DFT results

Crystal	System	Method	Remark	E_ad (negative values indicate attraction to the surface) [eV]
NH2 adsorbed on bare bixbyite-structured Y2O3(111)	molecular adsorption, coverage 0.52 nm⁻²	RPBE-D3//r2SCAN+rVV10	not checked against measurements	-1.06